a regular Si-Si bond with added NH near the interface of SiO2 on Si(001) (depth in a-SiO$_2$ = 0.2 Å, relative to interface 2) was studied in HISS (remark: one site in one model; shallow levels aren't counted; a lower structure may be missing), where its q for all E$_F$ within the Si band gap equals 0.00 e.